DFT results

Within r2SCAN, ordered Mg₀.₇₅Zn₀.₂₅Te₀.₂₅Se₀.₇₅ [Imma] is found to have a mass density of 4.819 g cm⁻³, a mean nearest-neighbour distance of 2.706 Å, a unit-cell edge length a of 7.798 Å, a lattice parameter b of 11.32 Å, a c-axis lattice parameter of 7.849 Å and an average distance between Te and its 6 nearest neighbours of 2.794 Å. An O atom occupying a C lattice site (next to 2 Hf, 2 Nb and 2 Ta) in HfTaNb₂C₄ [Cmmm] (6.25% O doping) was studied in PBE, where its N(E) within ~0.4 eV of E_F equals 0.303 states/eV per atom.